DFT results

alpha-quartz silicon dioxide (No. 154), N_{O}-F_{i}, net spin 1 μB at charge +1 and 0 μB at charge 0 by HSE06 -> ΔQ in the one-dimensional configuration coordinate diagram (+1/0) 1.92 amu^½ Å, largest shift in atomic position between the relaxed +1 and 0 charge states 0.18 Å
non-crystalline In-Ga oxide of metal composition In:Ga = 2:1, O atom (bonded to 3 In; 3.44 Å from the defect) at interstitial H (charge -1; as H on metal; nearest metals In at 1.8 Å, In at 2.3 Å, Ga at 2.5 Å, In at 3.2 Å and Ga at 3.5 Å) by r2SCAN (remark: such values missed their lab check; a learned potential made the glass; usually not the lowest form at this charge) -> oxygen-17 quadrupolar coupling C_Q 2.28 MHz, asymmetry ηQ of the quadrupole coupling tensor 0.53
GaN(10-10) with all top-layer Ga capped by one F and all top-layer N by one H, plus 4.1 adsorbed HF per nm², 0.99 nm² cell by r²SCAN+rVV10 (remark: a rebuilt layer, which a real surface needn't reach) -> pre-modification mean Bader charge of surface Ga that becomes bonded to 1 added F 1.80 e, mean Bader charge of surface Ga bonded to 1 added F, after modification 1.88 e, dbb(Ga–N), mean over intact back bonds, before modification, surface Ga bonded to 1 added F 1.939 Å, avg. Ga-N back bond length, modified surface, intact bonds, surface Ga with 1 added F 1.984 Å
amorphous In-Zn oxide (In:Zn = 1:5), O atom (bonded to 2 In and 2 Zn; 3.28 Å from the defect) at an O vacancy (charge 0; the missing O was bonded to 2 In and 2 Zn; nearest metals Zn at 1.7 Å, In at 1.9 Å, In at 2.3 Å, Zn at 2.3 Å and Zn at 2.9 Å) by r2SCAN (remark: such values missed their lab check; a learned potential made the glass; it may ionize in a larger cell) -> oxygen-17 quadrupolar coupling C_Q -2.79 MHz, asymmetry ηQ of the quadrupole coupling tensor 0.35
amorphous Si2N2O terminated with 1.7 NH2, 3.4 OH and 3.4 NH groups per nm², etch step (*N)(*O)2Si(NH2) + HF(g) + NH3(g) → (*N)(*O)SiF(NH2) + *OH + NH3(g) (HF breaking the Si-O back bond, with NH3 as the proton's relay), at the Si that starts bonded to O at 1.63, O at 1.64, N at 1.71 and N at 1.72 Å, whose 1.63 Å bond breaks, 1.18 nm² cell by RPBE//r²SCAN+rVV10 (remark: r2SCAN+rVV10 missed its lab check on barriers; a higher saddle may lie on the way; its edge-sharing tetrahedra may be unusually reactive; one patch of a glass that a learned potential made; one site of one small amorphous model; the saddle covers only a later part of the step; the surface is metastable, as it has a lower form) -> ΔE‡ measured from the separated reactants 0.52 eV
MgZnSe2 (P-4m2), Ni on Zn's site, an ordered alloy, in the growth that favours it most, with chemical potentials relative to the elements of 0 eV for Ni and -0.91 eV for Zn by r²SCAN+rVV10 with HSE06 band edges (remark: not checked against measurements) -> energy of formation for net charge +1 with the electron chemical potential at the VBM 0.20 eV, energy of formation for net charge 0 with the electron chemical potential at the VBM 0.62 eV, energy of formation for net charge -1 with the electron chemical potential at the VBM 2.91 eV, energy of formation for net charge -2 with the electron chemical potential at the VBM 6.76 eV, formation energy ΔEf with the Fermi level at the center of the bandgap 0.62 eV
aqueous Ge-O scission with the HF/H3O⁺ pair as the etchant (GeH(SiH3)2-OH cluster for SiGe), 3 further explicit waters, etchant at 1 mol/L, its parts already together, associative path by ωB97M-V/SMD//B3LYP-D4 (remark: this method missed its lab check; rough, as its top isn't a saddle) -> in vacuo electronic energy contribution to the free energy of activation at 25 °C -70.7 kJ mol⁻¹, contribution of implicit solvation to the free energy of activation at 25 °C 25.1 kJ mol⁻¹, ΔZPVE term in ΔG‡ (25 °C) 9.3 kJ mol⁻¹, thermal enthalpy component of the free energy barrier at 25 °C 5.3 kJ mol⁻¹, contribution of the entropy of activation to ΔG‡ at 25 °C (−TΔS‡) 42.0 kJ mol⁻¹
amorphous Si3N4 with 4.3 NH2 and 4.3 NH per nm², Ru atom (in a molecule with no bond to the surface; bonded to 10 C) of intact adsorbed Ru(EtCp)2, coverage 0.86 per nm² by HSE06 ΔSCF on r²SCAN+rVV10 geometries (remark: its lab check passed, but had no case like this; one small patch, and a learned potential made the glass; the surface is metastable, as it has a lower form; its calibration, in a metal, may not carry over; less sure for a transition metal in a compound) -> Ru 3d5/2 BE (vs. E_vac of the adsorbate-free surface, one-point calibration to experiment) 284.61 eV
amorphous indium gallium zinc oxide with an atomic ratio of In:Ga:Zn = 1:1:4, O atom (bonded to 1 Ga and 3 Zn; 2.76 Å from the defect) at an O vacancy (charge +2; the missing O was bonded to 1 Ga and 2 Zn; nearest metals Zn at 2.1 Å, Zn at 2.3 Å, Ga at 2.9 Å, Zn at 3.1 Å and Zn at 3.2 Å) by r2SCAN (remark: such values missed their lab check; a learned potential made the glass) -> oxygen-17 quadrupolar coupling C_Q 3.82 MHz, asymmetry ηQ of the quadrupole coupling tensor 0.30
one Si atom on free-standing pristine monolayer h-BN, at the transition state for passing through by HSE06-D3(BJ) on r²SCAN+rVV10 geometries (remark: bonds of the sheet break open) -> calculated Eg at Γ (72-atom periodic sheet) 2.80 eV
Ga2SeTe2 quintuple layer of α-In2Se3 type (Te-Ga-Se-Ga-Te from the top), relaxed from a polar start, fourfold metal below and sixfold above by r²SCAN+rVV10 (remark: not checked against measurements; the polar form has no barrier to reversal; another form is lower than the polar one) -> Ga–Se distance, CN(Ga) = 4 2.33 Å, Ga–Te distance, CN(Ga) = 4 2.65 Å, Ga–Te distance, CN(Ga) = 6 2.71 Å, Ga–Se distance, CN(Ga) = 6 2.80 Å
O on N's site with added H near the interface of Si3N4 on the polar faces of GaN, 3.9 Å into the GaN from interface 1, the Ga face, (0001), of GaN against Si3N4 by HSE06 (remark: one site in one model; not checked against measurements) -> energy gained by binding H, relative to interstitial H 4.9 Å into GaN, for EF at the GaN valence-band edge -0.87 eV, Eb (positive = bound) vs. H_i at 4.9 Å depth in GaN, EF = (EV + EC)/2 of GaN -0.87 eV, energy to release H into an interstitial site 4.9 Å into GaN, Fermi level at the GaN conduction-band minimum 1.30 eV